Calculated properties

With DFT (r2SCAN), we obtain for monoclinic KMgCuS$_{2}$ (P2/c) ([001], [010] shear strain component = +1.5%) an average distance from each atom to its closest neighbor of 2.427 Å, a d$_{min}$(Cu–first shell) of 2.133 Å and a longest Cu–X distance (X = first-shell neighbor) of 2.135 Å. With DFT (r2SCAN), we obtain for L12 Ni$_{3}$Ge (+1.6% strain along the [111] axis, no transverse cell relaxation) an average distance from each atom to its closest neighbor of 2.498 Å, a d$_{min}$(Ge–first shell) of 2.498 Å and a longest Ge–X distance (X = first-shell neighbor) of 2.525 Å. With hybrid DFT (HSE06), we obtain for wolframite nickel tungstate ((001) in-plane biaxial strain of +2%, no out-of-plane cell relaxation) (remark: not the ground state) an average distance from each atom to its closest neighbor of 1.875 Å, a d$_{min}$(W–first shell) of 1.795 Å and a longest W–X distance (X = first-shell neighbor) of 2.143 Å. Calculations on full-Heusler Sr$_{2}$AuBi (lattice parameters set to Sr$_{2}$AuSb values) with DFT (r2SCAN) yield an average distance from each atom to its closest neighbor of 3.416 Å and a mean bond length between the Bi site and its 8 nearest neighbours of 3.416 Å.